Crystal & Case & Method & Remark & net atomic charge of O from Bader analysis, top layer [e] \\
\hline
clean (2×4)-reconstructed (001) surface of InP with mixed dimers & neutral O atom on P's site, 2.77 nm² slab cell & r2SCAN+rVV10 & includes a rearrangement of the surface & -1.25 \\